Computed values

r2SCAN with hybrid band edges gives the a-P0.8Al0.2O2.3/GaN interface (remark: a learned potential made the glass; this method failed a lab check: barrier for electrons) an electron barrier of 5.115 eV.
r2SCAN with HSE06 band edges gives Tl on GaN(0001) (remark: this method failed its lab check) an electron barrier of 0.57 eV and a hole barrier of 2.59 eV.